DFT results

r²SCAN ΔSCF on r²SCAN+rVV10 geometries predicts that a C atom (in C4H11GaN2; bonded to 2 H and N) of the adsorbed product of the step O-Ga(NMe2)2* + H → O-Ga(NMe2)(NMeCH2)* + H2 (earlier: Ga(NMe2)3 monomer binds at O-H and loses NMe2 as HNMe2) on α-cristobalite SiO2(101) slab with single (Q3) silanols at a coverage of 4.9 nm⁻² (coverage = 0.61/nm2) (remark: its lab check passed, but had no case like this; the product may have lower forms) has a C 1s BE (vs. E_vac of the adsorbate-free surface, one-point calibration to experiment) of 290.24 eV.
PBEsol ΔSCF on r²SCAN+rVV10 geometries gives a C atom (in C4HF6; bonded to 2 F and C, and to O of the surface) of reacted hexafluorobutadiene (turned into C4HF6 (with H from the slab, on Hf and O)) on hydroxylated monoclinic HfO2(001), with 7.6 bridging OH per nm² (coverage 0.95 per nm²) (remark: its lab check passed, but had no case like this; other products may be lower) a C 1s BE (vs. E_vac of the adsorbate-free surface, one-point calibration to experiment) of 296.41 eV.
r²SCAN ΔSCF on r²SCAN+rVV10 geometries gives a C atom (in C6H18N3Zr; bonded to 3 H and N; one of 6 alike) of the adsorbed product of the step O-H* + Zr(NMe2)4 → O-Zr(NMe2)3* + HNMe2 on chlorinated α-Al2O3(0001) slab with a terminal Cl density of 5.1 nm⁻² and a bridging OH density of 5.1 nm⁻² (coverage = 0.73/nm2) (remark: its lab check passed, but had no case like this; the product may have lower forms) a C 1s BE (vs. E_vac of the adsorbate-free surface, one-point calibration to experiment) of 292.42 eV.